Calculated properties

formula, system, method, remark, charge state stable throughout the band gap of In₀.₅Ga₀.₅As [e]
"As dangling bond backed by one each of As, Ga and In, with a NH₂ group added, near the interface of Al₂O₃ on As-terminated In₀.₅Ga₀.₅As(001)", "0.9 Å beneath the top (001) surface of In₀.₅Ga₀.₅As, As-terminated, in contact with Al₂O₃, interface 1", HSE06, one site in one model; shallow levels aren't counted; a lower structure may be missing; the passivant also bonds to other atoms; its depth differs with its charge, 0.00